Relaxed structures from a DFT study of a Si vacancy near the interface of pseudomorphic Ge on Si(001)

They can include metastable forms and reference structures, such as a clean host or a free molecule. Learned potentials proposed many of the starting structures, and made any amorphous part.

A periodic cell (Ge120Si119), relaxed in r2SCAN:
239
Lattice="12.174 0 0 0 12.174 0 0 0 33.8162" pbc="T T T"
Ge 7.911 0.61 0.706
Ge 11.566 1.827 0.707
Ge 3.044 3.044 0.704
Ge 6.693 4.262 0.706
Ge 10.347 5.479 0.709
Ge 1.828 6.696 0.706
Ge 5.477 7.914 0.704
Ge 9.129 9.131 0.707
Ge 0.61 10.348 0.706
Ge 4.261 11.566 0.699
Ge 0 0 2.174
Ge 3.651 1.217 2.171
Ge 7.302 2.435 2.174
Ge 10.956 3.652 2.175
Ge 2.435 4.87 2.173
Ge 6.085 6.088 2.173
Ge 9.738 7.305 2.175
Ge 1.219 8.523 2.174
Ge 4.869 9.742 2.171
Ge 8.52 10.958 2.174
Ge 1.827 0.609 3.635
Ge 5.476 1.825 3.635
Ge 9.129 3.044 3.635
Ge 0.609 4.262 3.635
Ge 4.26 5.479 3.636
Ge 7.911 6.696 3.636
Ge 11.566 7.914 3.635
Ge 3.045 9.133 3.636
Ge 6.694 10.349 3.635
Ge 10.347 11.566 3.635
Ge 6.084 -0.001 5.102
Ge 9.738 1.218 5.1
Ge 1.219 2.436 5.1
Ge 4.868 3.652 5.1
Ge 8.519 4.87 5.1
Ge 0.001 6.088 5.1
Ge 3.651 7.305 5.1
Ge 7.301 8.522 5.1
Ge 10.955 9.739 5.1
Ge 2.435 10.958 5.102
Ge 7.911 0.61 6.563
Ge 11.566 1.826 6.561
Ge 3.044 3.043 6.565
Ge 6.693 4.262 6.565
Ge 10.347 5.478 6.561
Ge 1.827 6.695 6.565
Ge 5.476 7.913 6.565
Ge 9.128 9.131 6.562
Ge 0.609 10.347 6.563
Ge 4.26 11.565 6.569
Ge 0.001 0 8.025
Ge 3.655 1.222 8.034
Ge 7.303 2.437 8.029
Ge 10.958 3.653 8.025
Ge 2.436 4.869 8.032
Ge 6.083 6.088 8.032
Ge 9.735 7.303 8.025
Ge 1.215 8.52 8.029
Ge 4.863 9.735 8.034
Ge 8.518 10.957 8.026
Ge 1.827 0.606 9.49
Ge 5.481 1.834 9.501
Ge 9.132 3.045 9.488
Ge 0.607 4.26 9.493
Ge 4.26 5.478 9.502
Ge 7.912 6.696 9.493
Ge 11.561 7.911 9.489
Ge 3.038 9.122 9.501
Ge 6.691 10.351 9.491
Ge 10.347 11.565 9.485
Ge 9.739 1.217 10.949
Ge 10.953 9.739 10.948
Ge 6.085 0.002 10.959
Ge 1.217 2.432 10.953
Ge 4.879 3.662 10.975
Ge 8.525 4.87 10.956
Ge 12.167 6.086 10.956
Ge 3.638 7.294 10.975
Ge 7.301 8.524 10.953
Ge 2.433 10.954 10.958
Ge 7.915 0.61 12.414
Ge 11.563 1.821 12.414
Ge 3.04 3.041 12.42
Ge 6.713 4.274 12.439
Ge 10.346 5.477 12.427
Ge 1.805 6.68 12.44
Ge 5.478 7.915 12.419
Ge 9.129 9.134 12.413
Ge 0.603 10.345 12.414
Ge 4.259 11.565 12.425
Ge 3.645 1.216 13.887
Ge 7.314 2.431 13.887
Ge 10.954 3.642 13.883
Ge 2.408 4.84 13.903
Ge 6.108 6.114 13.901
Ge 9.737 7.313 13.882
Ge 1.203 8.524 13.887
Ge 4.871 9.739 13.886
Ge 8.528 10.961 13.879
Ge 12.163 12.169 13.879
Ge 1.809 0.603 15.345
Ge 5.479 1.825 15.336
Ge 4.259 5.477 15.313
Ge 3.037 9.13 15.337
Ge 6.708 10.352 15.344
Ge 9.139 3.036 15.355
Ge 0.584 4.199 15.387
Ge 7.933 6.753 15.384
Ge 11.553 7.917 15.354
Ge 10.346 11.564 15.354
Ge 9.735 1.205 16.838
Ge 4.84 3.652 16.777
Ge 8.517 4.88 16.794
Ge 0.001 6.074 16.794
Ge 3.678 7.302 16.776
Ge 10.957 9.749 16.837
Ge 2.428 10.957 16.802
Ge 6.088 12.172 16.799
Ge 1.149 2.342 16.892
Ge 7.367 8.608 16.886
Si 7.896 0.627 18.233
Si 3.023 3.017 18.194
Si 6.66 4.292 18.17
Si 10.346 5.476 18.198
Si 1.858 6.661 18.169
Si 5.495 7.938 18.193
Si 0.621 10.326 18.236
Si 4.259 11.565 18.186
Si 11.506 1.647 18.376
Si 9.183 9.3 18.368
Si 3.626 1.196 19.538
Si 7.25 2.478 19.518
Si 2.433 4.848 19.539
Si 6.086 6.108 19.539
Si 1.271 8.475 19.516
Si 4.892 9.759 19.537
Si 10.928 3.618 19.553
Si 9.765 7.336 19.551
Si 8.633 11.22 19.813
Si 12.054 11.896 19.829
Si 1.806 0.557 20.908
Si 5.448 1.825 20.897
Si 9.078 3.031 20.89
Si 0.596 4.245 20.887
Si 4.26 5.478 20.89
Si 7.924 6.712 20.887
Si 11.616 7.927 20.886
Si 3.072 9.132 20.897
Si 6.712 10.399 20.905
Si 9.595 1.007 21.974
Si 11.109 9.961 21.962
Si 1.182 2.399 22.233
Si 4.845 3.65 22.249
Si 8.505 4.875 22.244
Si 0.016 6.085 22.244
Si 3.677 7.308 22.249
Si 7.339 8.56 22.231
Si 6.048 0.01 22.274
Si 2.478 10.948 22.275
Si 11.451 1.706 23.434
Si 9.247 9.26 23.426
Si 7.904 0.618 23.563
Si 3.011 3.03 23.597
Si 6.679 4.268 23.599
Si 10.348 5.48 23.58
Si 1.843 6.692 23.599
Si 5.511 7.929 23.596
Si 0.62 10.344 23.562
Si 4.263 11.567 23.641
Si 7.302 2.44 24.94
Si 10.923 3.582 24.863
Si 9.775 7.383 24.859
Si 1.219 8.521 24.939
Si 8.542 10.966 24.905
Si 12.155 12.17 24.906
Si 3.637 1.223 24.971
Si 2.431 4.86 24.955
Si 6.091 6.1 24.955
Si 4.886 9.736 24.97
Si 1.797 0.612 26.297
Si 5.479 1.827 26.308
Si 9.131 3.041 26.291
Si 0.576 4.222 26.261
Si 4.261 5.48 26.312
Si 7.947 6.74 26.258
Si 11.565 7.92 26.291
Si 3.043 9.133 26.307
Si 6.727 10.348 26.296
Si 10.348 11.567 26.292
Si 8.54 4.895 27.631
Si 12.156 6.067 27.631
Si 9.74 1.217 27.66
Si 1.205 2.435 27.663
Si 4.875 3.655 27.67
Si 3.646 7.305 27.669
Si 7.317 8.525 27.663
Si 10.956 9.743 27.66
Si 2.424 10.961 27.66
Si 6.098 12.172 27.66
Si 7.918 0.612 29.028
Si 11.56 1.826 29.031
Si 3.04 3.044 29.022
Si 6.712 4.278 29.009
Si 10.348 5.48 29.022
Si 1.811 6.682 29.009
Si 5.482 7.915 29.021
Si 9.136 9.133 29.031
Si 0.605 10.347 29.028
Si 4.261 11.566 29.015
Si 12.173 0 30.393
Si 3.653 1.218 30.383
Si 7.311 2.447 30.381
Si 10.954 3.655 30.391
Si 2.43 4.869 30.386
Si 6.091 6.091 30.386
Si 9.742 7.305 30.391
Si 1.21 8.512 30.381
Si 4.869 9.741 30.384
Si 8.523 10.96 30.392
Si 5.481 1.834 31.745
Si 4.261 5.48 31.748
Si 3.041 9.125 31.745
Si 1.828 0.608 31.752
Si 9.131 3.047 31.758
Si 0.607 4.261 31.755
Si 7.914 6.698 31.755
Si 11.565 7.912 31.758
Si 6.694 10.351 31.752
Si 10.348 11.566 31.759
Si 6.087 0.006 33.108
Si 9.739 1.22 33.117
Si 1.218 2.434 33.113
Si 4.868 3.655 33.11
Si 8.521 4.872 33.117
Si 0 6.086 33.117
Si 3.652 7.305 33.11
Si 7.304 8.525 33.113
Si 10.956 9.739 33.117
Si 2.434 10.953 33.108

A periodic cell (Ge120Si119, charge -1, net moment 1 μB), relaxed in r2SCAN:
239
Lattice="12.174 0 0 0 12.174 0 0 0 33.8162" pbc="T T T"
Ge 7.911 0.598 0.706
Ge 11.563 1.816 0.706
Ge 3.041 3.034 0.705
Ge 6.693 4.252 0.706
Ge 10.345 5.47 0.706
Ge 1.823 6.687 0.706
Ge 5.476 7.903 0.705
Ge 9.128 9.121 0.706
Ge 0.606 10.338 0.705
Ge 4.259 11.555 0.706
Ge 3.65 1.208 2.169
Ge 7.303 2.425 2.17
Ge 10.953 3.643 2.17
Ge 2.432 4.86 2.169
Ge 6.085 6.078 2.17
Ge 9.737 7.295 2.171
Ge 1.215 8.513 2.17
Ge 4.867 9.729 2.17
Ge 8.519 10.947 2.171
Ge 12.172 12.164 2.17
Ge 1.825 0.599 3.627
Ge 5.477 1.816 3.627
Ge 9.128 3.034 3.628
Ge 0.605 4.253 3.627
Ge 4.258 5.469 3.627
Ge 7.911 6.686 3.628
Ge 11.564 7.905 3.629
Ge 3.041 9.121 3.628
Ge 6.693 10.336 3.629
Ge 10.345 11.555 3.628
Ge 9.737 1.208 5.089
Ge 1.214 2.425 5.085
Ge 4.868 3.643 5.085
Ge 8.519 4.86 5.089
Ge -0.001 6.079 5.089
Ge 3.649 7.295 5.089
Ge 7.303 8.511 5.092
Ge 10.954 9.731 5.092
Ge 2.433 10.947 5.089
Ge 6.083 12.163 5.089
Ge 7.909 0.597 6.547
Ge 11.564 1.815 6.548
Ge 3.041 3.034 6.542
Ge 6.692 4.253 6.548
Ge 10.347 5.471 6.547
Ge 5.475 7.902 6.549
Ge 0.608 10.34 6.55
Ge 1.825 6.686 6.551
Ge 9.128 9.121 6.552
Ge 4.258 11.556 6.552
Ge 3.647 1.213 8.008
Ge 7.298 2.424 8.004
Ge 10.958 3.644 8.004
Ge 2.436 4.856 8.008
Ge 6.082 6.076 8.013
Ge 9.736 7.294 8.013
Ge 1.214 8.513 8.011
Ge 4.868 9.729 8.011
Ge 8.52 10.948 8.013
Ge 0.001 12.166 8.013
Ge 1.825 0.603 9.476
Ge 5.469 1.827 9.468
Ge 9.128 3.034 9.455
Ge 0.614 4.241 9.467
Ge 4.257 5.465 9.476
Ge 7.907 6.689 9.472
Ge 11.564 7.902 9.472
Ge 3.041 9.121 9.472
Ge 6.692 10.34 9.472
Ge 10.349 11.554 9.472
Ge 6.076 0.001 10.921
Ge 9.741 1.217 10.919
Ge 1.213 2.422 10.946
Ge 4.869 3.647 10.947
Ge 8.515 4.851 10.919
Ge 0.006 6.066 10.922
Ge 3.642 7.293 10.935
Ge 7.306 8.517 10.935
Ge 10.951 9.725 10.935
Ge 2.441 10.949 10.935
Ge 7.903 0.629 12.364
Ge 11.556 1.804 12.403
Ge 3.041 3.034 12.41
Ge 6.7 4.265 12.403
Ge 10.353 5.439 12.364
Ge 1.817 6.683 12.402
Ge 5.471 7.909 12.393
Ge 9.128 9.121 12.406
Ge 0.612 10.333 12.393
Ge 4.266 11.559 12.402
Ge 9.759 7.255 13.818
Ge 8.497 10.987 13.818
Ge 3.641 1.199 13.871
Ge 7.302 2.434 13.86
Ge 10.954 3.634 13.86
Ge 2.441 4.869 13.871
Ge 6.109 6.105 13.864
Ge 1.208 8.513 13.864
Ge 4.875 9.729 13.865
Ge 12.147 12.138 13.862
Ge 1.795 0.583 15.321
Ge 5.479 1.802 15.324
Ge 9.128 3.034 15.331
Ge 0.603 4.266 15.324
Ge 4.287 5.485 15.321
Ge 7.945 6.744 15.328
Ge 11.527 7.935 15.322
Ge 3.042 9.121 15.325
Ge 6.731 10.307 15.322
Ge 10.312 11.499 15.327
Ge 9.693 1.169 16.775
Ge 1.194 2.422 16.776
Ge 4.888 3.646 16.776
Ge 8.563 4.899 16.775
Ge 0.024 6.116 16.775
Ge 3.799 7.348 16.788
Ge 7.757 8.674 16.827
Ge 10.5 9.568 16.825
Ge 2.283 10.894 16.788
Ge 6.058 12.126 16.775
Si 7.913 0.465 18.22
Si 11.522 1.825 18.171
Si 3.041 3.034 18.165
Si 6.734 4.243 18.171
Si 10.342 5.603 18.221
Si 1.894 6.724 18.161
Si 5.729 7.983 18.153
Si 0.353 10.259 18.152
Si 4.187 11.518 18.161
Si 3.634 1.193 19.513
Si 7.318 2.375 19.503
Si 10.937 3.693 19.503
Si 2.447 4.874 19.513
Si 6.148 6.097 19.517
Si 9.678 7.535 19.467
Si 1.176 8.514 19.52
Si 4.904 9.728 19.52
Si 8.575 10.707 19.467
Si 12.107 12.145 19.516
Si 3.04 9.121 20.848
Si 1.795 0.58 20.856
Si 5.477 1.806 20.866
Si 9.127 3.034 20.873
Si 0.604 4.262 20.867
Si 4.286 5.487 20.857
Si 7.972 6.71 20.873
Si 11.525 7.887 20.879
Si 6.729 10.355 20.879
Si 10.283 11.531 20.872
Si 9.732 1.202 22.232
Si 1.206 2.421 22.217
Si 4.875 3.647 22.217
Si 8.523 4.865 22.233
Si 12.167 6.078 22.24
Si 3.645 7.298 22.224
Si 7.293 8.511 22.238
Si 10.962 9.731 22.238
Si 2.436 10.943 22.224
Si 6.088 12.164 22.24
Si 7.909 0.607 23.599
Si 11.559 1.816 23.59
Si 3.04 3.034 23.574
Si 6.696 4.251 23.59
Si 10.346 5.461 23.599
Si 1.824 6.682 23.592
Si 5.47 7.905 23.594
Si 9.127 9.121 23.592
Si 0.611 10.337 23.593
Si 4.257 11.56 23.592
Si 3.646 1.213 24.949
Si 2.435 4.855 24.949
Si 7.299 2.429 24.959
Si 10.956 3.639 24.959
Si 6.079 6.075 24.952
Si 9.735 7.294 24.953
Si 1.219 8.511 24.954
Si 4.863 9.731 24.954
Si 8.52 10.948 24.953
Si 0.003 12.166 24.951
Si 1.824 0.605 26.315
Si 5.472 1.817 26.315
Si 9.128 3.034 26.318
Si 0.609 4.251 26.315
Si 4.258 5.463 26.315
Si 7.908 6.685 26.312
Si 11.563 7.903 26.313
Si 3.041 9.121 26.317
Si 6.692 10.339 26.313
Si 10.347 11.557 26.312
Si 9.737 1.207 27.677
Si 1.215 2.427 27.68
Si 4.867 3.641 27.68
Si 8.519 4.861 27.676
Si 0 6.078 27.675
Si 3.65 7.293 27.675
Si 7.301 8.512 27.674
Si 10.955 9.73 27.674
Si 2.432 10.95 27.675
Si 6.082 12.164 27.675
Si 7.91 0.598 29.036
Si 11.562 1.818 29.038
Si 3.041 3.034 29.041
Si 6.694 4.25 29.038
Si 10.346 5.47 29.036
Si 1.824 6.686 29.038
Si 5.476 7.902 29.036
Si 9.128 9.121 29.034
Si 0.606 10.34 29.036
Si 4.258 11.555 29.038
Si 3.65 1.207 30.4
Si 7.303 2.424 30.399
Si 10.953 3.644 30.399
Si 2.432 4.861 30.4
Si 6.085 6.077 30.399
Si 9.737 7.296 30.397
Si 1.215 8.514 30.398
Si 4.867 9.728 30.398
Si 8.519 10.946 30.397
Si 12.171 12.165 30.399
Si 1.823 0.599 31.761
Si 5.476 1.816 31.761
Si 9.128 3.034 31.762
Si 0.606 4.252 31.761
Si 4.259 5.469 31.761
Si 7.911 6.686 31.76
Si 11.563 7.905 31.76
Si 3.041 9.121 31.761
Si 6.693 10.338 31.76
Si 10.345 11.556 31.76
Si 9.737 1.208 33.117
Si 1.215 2.425 33.117
Si 4.868 3.643 33.118
Si 8.519 4.861 33.117
Si 12.171 6.079 33.117
Si 3.649 7.295 33.117
Si 7.302 8.512 33.117
Si 10.954 9.73 33.117
Si 2.433 10.947 33.118
Si 6.085 12.164 33.117

A periodic cell (Ge120Si119, charge -4), relaxed in r2SCAN:
239
Lattice="12.174 0 0 0 12.174 0 0 0 33.8162" pbc="T T T"
Ge 7.916 0.6 0.704
Ge 11.568 1.817 0.702
Ge 3.046 3.034 0.702
Ge 6.7 4.253 0.703
Ge 10.356 5.468 0.701
Ge 1.832 6.686 0.699
Ge 5.483 7.904 0.701
Ge 9.136 9.119 0.7
Ge 0.611 10.337 0.699
Ge 4.261 11.554 0.699
Ge 3.651 1.208 2.172
Ge 7.304 2.428 2.174
Ge 10.958 3.644 2.175
Ge 2.435 4.862 2.173
Ge 6.088 6.08 2.173
Ge 9.742 7.296 2.172
Ge 1.219 8.514 2.171
Ge 4.87 9.732 2.172
Ge 8.523 10.947 2.172
Ge 0 12.165 2.171
Ge 1.822 0.613 3.635
Ge 5.475 1.83 3.634
Ge 9.127 3.049 3.636
Ge 0.606 4.265 3.636
Ge 4.258 5.483 3.634
Ge 7.911 6.7 3.634
Ge 11.564 7.917 3.634
Ge 3.041 9.135 3.635
Ge 6.693 10.353 3.634
Ge 10.345 11.569 3.634
Ge 6.084 0.006 5.099
Ge 9.735 1.223 5.099
Ge 1.213 2.44 5.101
Ge 4.864 3.658 5.098
Ge 8.516 4.875 5.099
Ge 12.168 6.093 5.099
Ge 3.647 7.31 5.099
Ge 7.299 8.528 5.098
Ge 10.953 9.744 5.098
Ge 2.431 10.963 5.098
Ge 7.907 0.626 6.566
Ge 11.557 1.844 6.566
Ge 3.037 3.06 6.566
Ge 6.687 4.278 6.566
Ge 10.338 5.496 6.565
Ge 1.818 6.711 6.564
Ge 5.471 7.929 6.565
Ge 9.123 9.148 6.563
Ge 0.602 10.363 6.563
Ge 4.255 11.584 6.565
Ge 12.166 0.017 8.028
Ge 3.646 1.238 8.033
Ge 7.297 2.455 8.032
Ge 10.945 3.672 8.032
Ge 2.424 4.888 8.031
Ge 6.075 6.105 8.033
Ge 9.725 7.324 8.031
Ge 1.208 8.539 8.029
Ge 4.862 9.759 8.029
Ge 8.514 10.975 8.03
Ge 1.815 0.636 9.492
Ge 5.47 1.858 9.499
Ge 9.117 3.077 9.499
Ge 0.594 4.292 9.495
Ge 4.246 5.507 9.497
Ge 7.897 6.728 9.498
Ge 11.551 7.942 9.491
Ge 3.032 9.158 9.491
Ge 6.685 10.377 9.493
Ge 10.338 11.594 9.493
Ge 6.077 0.029 10.961
Ge 9.726 1.248 10.958
Ge 1.201 2.464 10.954
Ge 4.862 3.688 10.968
Ge 8.508 4.907 10.968
Ge 12.156 6.121 10.961
Ge 3.634 7.336 10.961
Ge 7.284 8.556 10.967
Ge 10.943 9.768 10.957
Ge 2.422 10.985 10.957
Ge 7.901 0.648 12.426
Ge 11.55 1.864 12.423
Ge 3.025 3.078 12.417
Ge 6.684 4.314 12.441
Ge 10.333 5.525 12.435
Ge 1.803 6.745 12.427
Ge 5.452 7.956 12.432
Ge 9.116 9.171 12.424
Ge 0.593 10.388 12.421
Ge 4.249 11.597 12.421
Ge 12.153 0.036 13.888
Ge 3.634 1.25 13.876
Ge 7.295 2.479 13.889
Ge 10.941 3.692 13.887
Ge 2.418 4.912 13.871
Ge 6.082 6.149 13.91
Ge 9.728 7.358 13.902
Ge 1.192 8.571 13.899
Ge 4.832 9.777 13.905
Ge 8.509 10.996 13.89
Ge 1.811 0.645 15.342
Ge 5.458 1.864 15.332
Ge 0.598 4.31 15.339
Ge 4.236 5.527 15.337
Ge 6.678 10.38 15.341
Ge 9.12 3.086 15.356
Ge 7.909 6.782 15.383
Ge 11.541 7.992 15.377
Ge 2.994 9.199 15.383
Ge 10.328 11.616 15.36
Ge 6.066 0.033 16.788
Ge 9.721 1.264 16.835
Ge 1.201 2.475 16.794
Ge 4.856 3.697 16.792
Ge 8.517 4.928 16.812
Ge 12.159 6.141 16.802
Ge 3.629 7.35 16.811
Ge 7.328 8.623 16.879
Ge 10.925 9.816 16.87
Ge 2.346 11.02 16.875
Si 7.878 0.618 18.214
Si 11.574 1.872 18.22
Si 3.033 3.078 18.195
Si 6.685 4.291 18.195
Si 10.339 5.558 18.219
Si 1.795 6.762 18.222
Si 5.467 7.947 18.204
Si 4.243 11.594 18.194
Si 0.497 10.505 18.346
Si 9.119 9.315 18.351
Si 3.658 1.244 19.546
Si 7.323 2.467 19.531
Si 10.923 3.7 19.538
Si 2.413 4.907 19.549
Si 6.087 6.11 19.546
Si 9.729 7.392 19.575
Si 1.158 8.599 19.576
Si 4.848 9.76 19.55
Si 11.965 0.15 19.78
Si 8.599 11.191 19.782
Si 1.815 0.651 20.878
Si 5.508 1.809 20.891
Si 9.229 2.765 20.885
Si 0.583 4.3 20.903
Si 4.262 5.48 20.898
Si 7.94 6.632 20.91
Si 3.021 9.156 20.908
Si 6.696 10.34 20.882
Si 11.5 8.09 20.97
Si 10.036 0.332 21.607
Si 4.888 3.635 22.242
Si 8.583 4.709 22.182
Si 12.144 6.163 22.24
Si 3.649 7.311 22.25
Si 7.327 8.494 22.247
Si 1.217 2.45 22.263
Si 10.853 10.036 22.269
Si 2.403 10.983 22.258
Si 6.096 12.139 22.267
Si 8.11 0.471 23.381
Si 11.495 1.606 23.381
Si 3.062 3.029 23.598
Si 6.75 4.197 23.572
Si 10.355 5.404 23.574
Si 1.825 6.68 23.602
Si 5.497 7.885 23.596
Si 9.162 9.093 23.61
Si 0.589 10.321 23.617
Si 4.256 11.547 23.599
Si 7.406 2.298 24.821
Si 10.965 3.488 24.814
Si 2.444 4.843 24.95
Si 6.115 6.033 24.93
Si 9.745 7.237 24.936
Si 8.514 10.917 24.938
Si 0.03 12.164 24.946
Si 3.668 1.196 24.958
Si 1.228 8.499 24.96
Si 4.877 9.713 24.956
Si 5.555 1.774 26.244
Si 9.158 2.979 26.246
Si 0.588 4.173 26.239
Si 1.845 0.583 26.32
Si 4.284 5.441 26.299
Si 7.926 6.651 26.307
Si 11.57 7.863 26.299
Si 3.057 9.095 26.318
Si 6.708 10.316 26.315
Si 10.362 11.528 26.284
Si 9.755 1.177 27.649
Si 4.913 3.597 27.629
Si 8.543 4.804 27.632
Si 0.002 6.013 27.627
Si 1.233 2.406 27.664
Si 3.674 7.264 27.667
Si 7.314 8.482 27.666
Si 10.965 9.702 27.653
Si 2.451 10.926 27.674
Si 6.101 12.144 27.663
Si 7.931 0.58 29.021
Si 11.576 1.795 29.019
Si 3.075 3.012 29.005
Si 6.719 4.222 29.01
Si 10.357 5.433 29.008
Si 1.831 6.643 29.001
Si 5.493 7.879 29.034
Si 9.143 9.098 29.023
Si 0.616 10.312 29.02
Si 4.277 11.54 29.03
Si 3.662 1.193 30.388
Si 7.316 2.404 30.388
Si 10.967 3.62 30.386
Si 2.456 4.835 30.378
Si 6.105 6.048 30.383
Si 9.75 7.266 30.377
Si 1.225 8.478 30.372
Si 4.883 9.712 30.391
Si 8.532 10.928 30.387
Si 0.008 12.143 30.385
Si 0.623 4.236 31.745
Si 4.274 5.456 31.75
Si 11.574 7.885 31.745
Si 3.048 9.103 31.744
Si 1.832 0.588 31.75
Si 5.487 1.806 31.754
Si 9.139 3.023 31.754
Si 7.925 6.67 31.751
Si 6.706 10.328 31.756
Si 10.356 11.543 31.753
Si 9.745 1.196 33.11
Si 1.224 2.414 33.108
Si 4.876 3.632 33.111
Si 8.531 4.849 33.112
Si 0.011 6.063 33.105
Si 3.662 7.283 33.106
Si 7.313 8.499 33.108
Si 10.964 9.714 33.104
Si 2.438 10.932 33.103
Si 6.093 12.155 33.111
